Computed values

amorphous HfO2 surface with an OH density of 6.7 nm⁻², reaction O-H* + HfCl4 → O-HfCl3* + HCl at a full inhibitor layer of butyl(dimethylamino)dimethylsilane (bound by SiMe2(nBu)(NMe2) + H* → SiC6H15* + C2H7N; 2.5 per nm²), 1.19 nm² supercell, gas pressure 10 Pa / transition-state theory on HSE06-D3(BJ)//r2SCAN+rVV10 (remark: not checked against measurements; from a constrained structure, not a true saddle; one patch of a glass that a learned potential made; other bonds change too; the separated products may be too high; the top may be a constrained point on the way into the layer; with estimated vibrations) / log10 of the net rate per site in s⁻¹, ignoring competing reactions (150 °C) -10.8 / log10 of the net rate per site in s⁻¹, ignoring competing reactions (250 °C) -9.1 / log10 of the net rate per site in s⁻¹, ignoring competing reactions (350 °C) -7.9
bare Ru(0001), reaction Ru(C6H6)(chd) → Ru(chd)* + C6H6* (Ru(C6H6)(chd) = (benzene)(1,3-cyclohexadiene)ruthenium) at a full inhibitor layer of bis(dimethylamino)dimethylsilane (bound by SiMe2(NMe2)2 → SiC6H17N2* + ½ H2; 1.9 per nm²), 1.57 nm² cell, gas at 10 Pa / transition-state theory on rev-vdW-DF2//r2SCAN+rVV10 (remark: not checked against measurements; from a constrained structure, not a true saddle; the inhibitors move aside, over an unknown barrier; the top may be a constrained point on the way into the layer; with estimated vibrations) / log10 of the net rate per site in s⁻¹, ignoring competing reactions (150 °C) -11.3 / log10 of the net rate per site in s⁻¹, ignoring competing reactions (250 °C) -9.5
methylated amorphous SiO2 (a model of SiOCH), with 2.8 Si-CH3 and 1.4 OH per nm², carrying the product of O-H* + Mo(PhEt)2 → O-Mo(PhEt)(PhEt·H)*, reaction Mo(PhEt)(PhEt·H)* + H2 → Mo(PhEt·H)(H2)* + PhEt (with the co-reactant's H-H bond parted), 1.45 nm² supercell, gas pressure 10 Pa / transition-state theory on r2SCAN+rVV10 (remark: not checked against measurements; a lower path may exist; an approximate top, which may be no true saddle; its electronic state is in doubt; one patch of a glass that a learned potential made; the precursor's own reaction is doubtful; the slab may have a lower form; with estimated vibrations) / log10 of the net rate per site in s⁻¹, ignoring competing reactions (150 °C) -11.2 / log10 of the net rate per site in s⁻¹, ignoring competing reactions (250 °C) -8.5 / log10 of the net rate per site in s⁻¹, ignoring competing reactions (350 °C) -6.7 / log10 of the net rate per site in s⁻¹, ignoring competing reactions (450 °C) -5.4
native oxide of molybdenum, modeled as amorphous MoO3 with 4.1 OH per nm², reaction O-H* + MoO2Cl2 → O-MoO2Cl* + HCl at a full inhibitor layer of ethanol (bound by EtOH + OH* → C2H5O* + H2O; 3.4 per nm²), 1.46 nm² supercell, gas pressure 10 Pa / transition-state theory on r2SCAN+rVV10 (remark: not checked against measurements; from a constrained structure, not a true saddle; one patch of a glass that a learned potential made; the separated products may be too high; with estimated vibrations) / log10 of the net rate per site in s⁻¹, ignoring competing reactions (250 °C) -2.3 / log10 of the net rate per site in s⁻¹, ignoring competing reactions (400 °C) -2.0 / log10 of the net rate per site in s⁻¹, ignoring competing reactions (550 °C) -1.8
bare Mo(110), reaction Mo(CO)6 → Mo(CO)6* (between the inhibitors) at a full inhibitor layer of iodoethane (bound by EtI → C2H5* + I*; 2.6 per nm²), 1.54 nm² cell, gas at 10 Pa / transition-state theory on rev-vdW-DF2//r2SCAN+rVV10 (remark: not checked against measurements; from a constrained structure, not a true saddle; the inhibitors move aside, over an unknown barrier; the top is only an upper limit; the top may be a constrained point on the way into the layer; with estimated vibrations) / log10 of the net rate per site in s⁻¹, ignoring competing reactions (150 °C) -1.4 / log10 of the net rate per site in s⁻¹, ignoring competing reactions (250 °C) -1.8 / log10 of the net rate per site in s⁻¹, ignoring competing reactions (350 °C) -2.0
clean W(110) surface, reaction TaCl5 → TaCl4* + Cl* at a full inhibitor layer of aniline (bound by aniline → C6H6N* + ½ H2; 2.7 per nm²), less one molecule per cell,, 1.48 nm² supercell, gas pressure 10 Pa / transition-state theory on rev-vdW-DF2//r2SCAN+rVV10 (remark: not checked against measurements; the product can fall back, so it assumes a further step that takes 1 s; with estimated vibrations) / log10 of the net rate per site in s⁻¹, ignoring competing reactions (250 °C) -5.3 / log10 of the net rate per site in s⁻¹, ignoring competing reactions (400 °C) -4.1 / log10 of the net rate per site in s⁻¹, ignoring competing reactions (550 °C) -3.4
Si(100)-(2×1), with one H on each dimer atom, carrying the product of Mo(cht)(CO)3 → Mo(cht)(CO)2* + CO, reaction Mo(cht)(CO)2* + H2 → MoH(CO)2(cht·H)* (and then MoC9H10O2 leaves to the gas), 1.18 nm² cell, gas at 10 Pa / transition-state theory on optB88-vdW//r2SCAN+rVV10 (remark: not checked against measurements; an upper limit; with estimated vibrations) / log10 of the net rate per site in s⁻¹, ignoring competing reactions (150 °C) -9.1 / log10 of the net rate per site in s⁻¹, ignoring competing reactions (250 °C) -6.6 / log10 of the net rate per site in s⁻¹, ignoring competing reactions (350 °C) -4.9 / log10 of the net rate per site in s⁻¹, ignoring competing reactions (450 °C) -3.7
clean Cu(111) surface, reaction Ru(tmm)(CO)3 → Ru(tmm)(CO)2* + CO* (Ru(tmm)(CO)3 = tricarbonyl(trimethylenemethane)ruthenium) at a full inhibitor layer of 2,2,6,6-tetramethyl-3,5-heptanedione (enol) (bound by Hthd → C11H19O2* + ½ H2; 1.3 per nm²), less one molecule per cell,, 1.48 nm² supercell, gas pressure 10 Pa / transition-state theory on optB88-vdW//r2SCAN+rVV10 (remark: not checked against measurements; an unconfirmed saddle; the inhibitors move aside, over an unknown barrier; the product can fall back, so it assumes a further step that takes 1 s; with estimated vibrations) / log10 of the net rate per site in s⁻¹, ignoring competing reactions (150 °C) 1.6
pristine TiN(100), reaction Ru(EtCp)2 → C14H17Ru* + H* (by C-H scission, on the surface's metal atoms; Ru(EtCp)2 = bis(ethylcyclopentadienyl)ruthenium) at a full inhibitor layer of 1-octanethiol (bound by OctSH → C8H17S* + ½ H2; 5.6 per nm²), less one molecule per cell,, 1.78 nm² supercell, gas pressure 10 Pa / transition-state theory on optB88-vdW//r2SCAN+rVV10 (remark: not checked against measurements; from a constrained structure, not a true saddle; the final products' energy is unknown; the reference layer relaxed to a lower form; with estimated vibrations) / log10 of the net rate per site in s⁻¹, ignoring competing reactions (150 °C) -27.7 / log10 of the net rate per site in s⁻¹, ignoring competing reactions (250 °C) -22.6 / log10 of the net rate per site in s⁻¹, ignoring competing reactions (350 °C) -19.1
β-Si3N4(0001) (surface groups per nm²: 6.0 Si-H, 6.0 NH), reaction Si-H* + MoCl5 → Si-Cl* + MoHCl4, 1.50 nm² supercell, gas pressure 10 Pa / transition-state theory on r2SCAN+rVV10 (remark: this method missed its lab check on sticking probabilities; includes a rearrangement of the surface; the adsorbed molecule has a nearly broken bond; with estimated vibrations) / log10 of the net rate per site in s⁻¹, ignoring competing reactions (150 °C) -5.8 / log10 of the net rate per site in s⁻¹, ignoring competing reactions (250 °C) -5.0 / log10 of the net rate per site in s⁻¹, ignoring competing reactions (350 °C) -4.4 / log10 of the net rate per site in s⁻¹, ignoring competing reactions (450 °C) -4.0
wurtzite ZnO(0001) surface hydroxylated with 5.6 OH/nm² at bridging sites, reaction HfCl4 → HfCl3* + Cl* at a full inhibitor layer of aniline (bound by aniline + OH* → C6H6N* + H2O; 4.9 per nm²), less one molecule per cell,, 1.44 nm² supercell, gas pressure 10 Pa / transition-state theory on rev-vdW-DF2//r2SCAN+rVV10 (remark: not checked against measurements; a product has no bond to the surface, and might desorb; a surface atom is drawn up, over an unknown barrier; from a constrained structure, not a true saddle; other bonds change too; the polar slab has an unscreened field; the top may be a constrained point on the way into the layer; with estimated vibrations) / log10 of the net rate per site in s⁻¹, ignoring competing reactions (150 °C) -10.1 / log10 of the net rate per site in s⁻¹, ignoring competing reactions (250 °C) -8.3 / log10 of the net rate per site in s⁻¹, ignoring competing reactions (350 °C) -7.1
bare Co(0001), reaction HfCp2Cl2 → Hf(C5H5)2Cl* + Cl* (HfCp2Cl2 = dichlorobis(cyclopentadienyl)hafnium), 0.84 nm² cell, gas at 10 Pa / transition-state theory on r2SCAN+rVV10 (remark: this method missed its lab check on sticking probabilities; a higher saddle may lie on the way; crowded by its periodic images; the adsorbed molecule has a nearly broken bond; the product can fall back, so it assumes a further step that takes 1 s) / log10 of the net rate per site in s⁻¹, ignoring competing reactions (150 °C) 2.7 / log10 of the net rate per site in s⁻¹, ignoring competing reactions (250 °C) 2.2 / log10 of the net rate per site in s⁻¹, ignoring competing reactions (350 °C) 1.7 / log10 of the net rate per site in s⁻¹, ignoring competing reactions (450 °C) 0.1
NiSi(010) without adsorbates, in the Pnma convention that takes b as the shortest axis, reaction [C4H9S]* + MoO2Cl2 → Cl* + [C4H9S]MoO2Cl at a full inhibitor layer of butanethiol (bound by BuSH → C4H9S* + H*; 4.4 per nm²), less one molecule per cell,, 1.13 nm² supercell, gas pressure 10 Pa / transition-state theory on rev-vdW-DF2//r2SCAN+rVV10 (remark: not checked against measurements; other bonds change too; the reference layer relaxed to a lower form; the slab has a lower form; with estimated vibrations) / log10 of the net rate per site in s⁻¹, ignoring competing reactions (250 °C) 2.3 / log10 of the net rate per site in s⁻¹, ignoring competing reactions (400 °C) 1.7 / log10 of the net rate per site in s⁻¹, ignoring competing reactions (550 °C) 1.3
H-capped germanium (100)-(2×1) surface, one H on each atom of the dimers, reaction Ge-H* + SnCl4 → Ge-SnCl3* + HCl, 1.28 nm² supercell, gas pressure 10 Pa / transition-state theory on HSE06-D3(BJ)//r2SCAN+rVV10 (remark: r2SCAN+rVV10 missed its lab check on sticking probabilities; an approximate top, which may be no true saddle) / log10 of the net rate per site in s⁻¹, ignoring competing reactions (150 °C) -5.7 / log10 of the net rate per site in s⁻¹, ignoring competing reactions (250 °C) -4.5 / log10 of the net rate per site in s⁻¹, ignoring competing reactions (350 °C) -3.6 / log10 of the net rate per site in s⁻¹, ignoring competing reactions (450 °C) -2.9
wurtzite-structure (B4) CoO(0001) with 5.7 bridging OH per nm², standing in for the native oxide of cobalt, reaction O-H* + Mo(NtBu)2(NMe2)2 → O-Mo(NtBu)2(NMe2)* + HNMe2 (Mo(NtBu)2(NMe2)2 = bis(tert-butylimido)bis(dimethylamido)molybdenum), 1.40 nm² supercell, gas pressure 10 Pa / transition-state theory on HSE06-D3(BJ)//r2SCAN+rVV10 (remark: r2SCAN+rVV10 missed its lab check on sticking probabilities) / log10 of the net rate per site in s⁻¹, ignoring competing reactions (150 °C) 4.2 / log10 of the net rate per site in s⁻¹, ignoring competing reactions (250 °C) 4.1 / log10 of the net rate per site in s⁻¹, ignoring competing reactions (350 °C) 4.1 / log10 of the net rate per site in s⁻¹, ignoring competing reactions (450 °C) 3.8
amorphous WO3 with 4.1 OH per nm² (a model of tungsten's native oxide), reaction Ru(PhEt)(Et-chd) → C16H21Ru* + H* (by C-H scission; Ru(PhEt)(Et-chd) = (1-ethyl-1,4-cyclohexadiene)(ethylbenzene)ruthenium), 1.46 nm² cell, gas at 10 Pa / transition-state theory on HSE06-D3(BJ)//r2SCAN+rVV10 (remark: r2SCAN+rVV10 missed its lab check on sticking probabilities; a lower path may exist; an electron probably moves on adsorption; crowded by its periodic images; its electronic state is in doubt; one patch of a glass that a learned potential made; the adsorbed molecule is an ion; the path runs on past a lower product; the path was followed in a higher electronic state; the product can fall back, so it assumes a further step that takes 1 s; with estimated vibrations) / log10 of the net rate per site in s⁻¹, ignoring competing reactions (150 °C) -15.2 / log10 of the net rate per site in s⁻¹, ignoring competing reactions (250 °C) -15.1 / log10 of the net rate per site in s⁻¹, ignoring competing reactions (350 °C) -15.0 / log10 of the net rate per site in s⁻¹, ignoring competing reactions (450 °C) -15.0